When rhombohedral Ga3AlAs2Sb2 in #160 (under biaxial strain of +2.25% in the (0001) plane, other dimensions fixed) is calculated with MACE-MPA-0 (machine-learned potential), the E_strain is 10.10 meV per atom and the mean in-plane stress σ_∥ (positive = tensile) is 2.545 GPa.